Simulation summary

orthorhombic Ce<sub>11</sub>In<sub>9</sub>Ni<sub>4</sub> (space group Cmmm) | DFT-r2SCAN | mass per unit volume 7.54 g/cm3 | E<sub>hull</sub> (compound itself excluded from the hull) 4 meV per atom | crystal binding energy relative to isolated atoms 4.01 eV/atom | N(E<sub>F</sub>) 1.09 per eV per atom
rhombohedral Al<sub>15</sub>As<sub>4</sub>Sb<sub>12</sub>Ta (space group R3m) | r²SCAN+rVV10 | mass per unit volume 4.40 g/cm3 | E<sub>hull</sub> (compound itself excluded from the hull) 117 meV per atom | crystal binding energy relative to isolated atoms 3.66 eV/atom
trigonal PtSSe (space group P3m1) | r²SCAN+rVV10 | mass per unit volume 8.55 g/cm3 | E<sub>hull</sub> (compound itself excluded from the hull) 11 meV per atom | crystal binding energy relative to isolated atoms 4.40 eV/atom
monoclinic Hg<sub>17</sub>Mg<sub>18</sub>MnS<sub>36</sub> (space group C2) | r²SCANh | mass per unit volume 4.85 g/cm3 | E<sub>hull</sub> (compound itself excluded from the hull) 32 meV per atom
Au5Sn4 (space group I4/m) | r²SCAN+rVV10 | mass per unit volume 11.43 g/cm3 | E<sub>hull</sub> (compound itself excluded from the hull) 121 meV per atom | crystal binding energy relative to isolated atoms 3.66 eV/atom | N(E<sub>F</sub>) 0.39 per eV per atom
TaW7 (space group P4/mmm) | DFT-r2SCAN | mass per unit volume 18.90 g/cm3 | E<sub>hull</sub> (compound itself excluded from the hull) 2 meV per atom | crystal binding energy relative to isolated atoms 8.02 eV/atom | N(E<sub>F</sub>) 0.31 per eV per atom
hexagonal CuLaNi<sub>4</sub> (space group P-6m2) | DFT-r2SCAN | mass per unit volume 8.51 g/cm3 | E<sub>hull</sub> (compound itself excluded from the hull) 2 meV per atom | crystal binding energy relative to isolated atoms 4.63 eV/atom | N(E<sub>F</sub>) 0.74 per eV per atom
orthorhombic O<sub>4</sub>PbZr (space group P2<sub>1</sub>2<sub>1</sub>2) | DFT-r2SCAN | mass per unit volume 7.85 g/cm3 | crystal binding energy relative to isolated atoms 5.63 eV/atom